{"formula": "In3SbSe2", "sg": "I4/mmm", "case": "neutral Sb_In defect (next to 1 Sb and 5 Se), supercell of 30 atoms", "xc": "r2SCAN meta-GGA", "DOS near EF (about ±0.4 eV) [states/eV per atom]": 0.298}